Computed values

La₂NiTiO₆ (space group P2₁/c) / HSE06, on the structure from r2SCAN+U / ε_inf: 5.03
ordered ScTa₀.₂₅Nb₀.₇₅O₄ (space group Pmm2) / r²SCAN / ε_inf: 5.09 / lowest zone-centre optical mode frequency: 54 cm⁻¹ / maximum zone-center phonon frequency with LO-TO splitting: 834 cm⁻¹ / average polar-mode frequency ⟨ω⟩: 104 cm⁻¹